Calculations on a neutral Zr interstitial in MgZr3Pt2PdIn2 (space group Cm) (27-atom cell) with HISS yield a density of states within about 0.4 eV of the Fermi energy of 0.298 states/eV per atom.
With SG4, we obtain for SnSi5C6 (space group Pmm2) a calculated largest E_g near the Fermi energy of 0.652 eV and a calculated energy of the lowest unoccupied state relative to the highest occupied state of 0.652 eV.
With PET-OMat-S (machine-learned potential), we obtain for a neutral P vacancy defect (site 1 of 2) in K2P3 (space group Fddd) (40-atom cell, K-rich) a formation energy E_f of -0.07 eV.
With revTPSS, we obtain for Pb4CdSeSTe3 (space group Cm) (remark: doubtful: it includes the strain energy of another functional's geometry) a ΔE_f of -0.41 eV/atom.
With r²SCAN+rVV10, we obtain for the (100) surface of LaCoNiP2 (space group I-4m2) (7.6 Å film) a vacuum work function of 3.97 eV.
With vdW-DF3-opt2, we obtain for a LiBaP(11-20) slab (space group P63/mmc) (11.2 Å film) a calculated bandgap energy of 0.59 eV.
Calculations on P on the As site in SC16 GaAs (space group Pa-3) (1 in 16) with DFT-r2SCAN yield a unit cell dimension a of 6.948 Å, an average distance from the dopant site to its 4 nearest neighbors of 2.410 Å and a per-atom volume change ΔV/V_0 of -0.666 %.
Calculations on the (100) surface of Pd7Au5 (space group C2/m) (12.8 Å film) with GAM yield a density of states within about 0.2 eV of the Fermi energy of 1.163 states/eV per atom.